{"formula": "tetragonal LaZn₃Ga", "sg": "I4mm, #107", "xc": "DFT-r2SCAN", "resistivity at 300 K of a square wire 8 nm wide in r2SCAN [μΩ cm]": 30.4}
{"formula": "hexagonal CsRb₂", "sg": "P6₃/mmc, #194", "xc": "DFT-r2SCAN", "resistivity at 300 K of a square wire 8 nm wide in r2SCAN [μΩ cm]": 34.2}
{"formula": "hexagonal Mg₃CuAl₃Si₂", "sg": "P6̄2m, #189", "xc": "DFT-r2SCAN", "resistivity at 300 K of a square wire 8 nm wide in r2SCAN [μΩ cm]": 39.0}
{"formula": "cubic NbV₂", "sg": "Fd3̄m, #227", "xc": "DFT-r2SCAN", "resistivity at 300 K of a square wire 8 nm wide in r2SCAN [μΩ cm]": 114.3}
{"formula": "HfTiSi2", "sg": "Amm2", "xc": "DFT-r2SCAN", "resistivity at 300 K of a square wire 8 nm wide in r2SCAN [μΩ cm]": 36.5}
{"formula": "tetragonal LuHgIn₂", "sg": "P4/mmm, #123", "xc": "DFT-r2SCAN", "resistivity at 300 K of a square wire 8 nm wide in r2SCAN [μΩ cm]": 27.4}
{"formula": "cubic CaMgAg₂", "sg": "Fm3̄m, #225", "xc": "DFT-r2SCAN", "resistivity at 300 K of a square wire 8 nm wide in r2SCAN [μΩ cm]": 27.0}
{"formula": "tetragonal ThIrC", "sg": "P4₂/mmc, #131", "xc": "DFT-r2SCAN", "resistivity at 300 K of a square wire 8 nm wide in r2SCAN [μΩ cm]": 20.4}
{"formula": "trigonal K₂H", "sg": "P3̄m1, #164", "xc": "DFT-r2SCAN", "resistivity at 300 K of a square wire 8 nm wide in r2SCAN [μΩ cm]": 29.7}
{"formula": "cubic Sc₂TcAl", "sg": "Fm3̄m, #225", "xc": "DFT-r2SCAN", "resistivity at 300 K of a square wire 8 nm wide in r2SCAN [μΩ cm]": 27.8}
{"formula": "rhombohedral Ca₂Pd₃Ge", "sg": "R3̄m, #166", "xc": "DFT-r2SCAN", "resistivity at 300 K of a square wire 8 nm wide in r2SCAN [μΩ cm]": 22.2}
{"formula": "ZrGa3", "sg": "I4/mmm", "xc": "DFT-r2SCAN", "resistivity at 300 K of a square wire 8 nm wide in r2SCAN [μΩ cm]": 30.7}
{"formula": "orthorhombic CaSiH", "sg": "Cmcm, #63", "xc": "DFT-r2SCAN", "resistivity at 300 K of a square wire 8 nm wide in r2SCAN [μΩ cm]": 26.6}
{"formula": "tetragonal indium monobismuthide (InBi)", "sg": "P4/nmm, #129", "xc": "DFT-r2SCAN", "resistivity at 300 K of a square wire 8 nm wide in r2SCAN [μΩ cm]": 65.8}
{"formula": "tetragonal LuOs₂Si₂", "sg": "I4/mmm, #139", "xc": "DFT-r2SCAN", "resistivity at 300 K of a square wire 8 nm wide in r2SCAN [μΩ cm]": 27.1}
{"formula": "tetragonal Li₄PdH₄", "sg": "I4/mmm, #139", "xc": "DFT-r2SCAN", "resistivity at 300 K of a square wire 8 nm wide in r2SCAN [μΩ cm]": 36.6}
{"formula": "LiCu4In", "sg": "F-43m", "xc": "DFT-r2SCAN", "resistivity at 300 K of a square wire 8 nm wide in r2SCAN [μΩ cm]": 19.9}
{"formula": "cubic ScTi₃CN₃", "sg": "Pm3̄m, #221", "xc": "DFT-r2SCAN", "resistivity at 300 K of a square wire 8 nm wide in r2SCAN [μΩ cm]": 26.2}
{"formula": "hexagonal TiVB₄", "sg": "P6/mmm, #191", "xc": "DFT-r2SCAN", "resistivity at 300 K of a square wire 8 nm wide in r2SCAN [μΩ cm]": 17.8}
{"formula": "hexagonal YTiSi₃", "sg": "P6₃/mmc, #194", "xc": "DFT-r2SCAN", "resistivity at 300 K of a square wire 8 nm wide in r2SCAN [μΩ cm]": 61.8}
{"formula": "orthorhombic Sr₄GaGe₃", "sg": "Pmm2, #25", "xc": "DFT-r2SCAN", "resistivity at 300 K of a square wire 8 nm wide in r2SCAN [μΩ cm]": 46.3}
{"formula": "tetragonal LiPtH", "sg": "P4/mmm, #123", "xc": "DFT-r2SCAN", "resistivity at 300 K of a square wire 8 nm wide in r2SCAN [μΩ cm]": 5.3}
{"formula": "MoGeSi", "sg": "P4/nmm", "xc": "DFT-r2SCAN", "resistivity at 300 K of a square wire 8 nm wide in r2SCAN [μΩ cm]": 35.7}
{"formula": "Hf2CN", "sg": "R-3m", "xc": "DFT-r2SCAN", "resistivity at 300 K of a square wire 8 nm wide in r2SCAN [μΩ cm]": 24.6}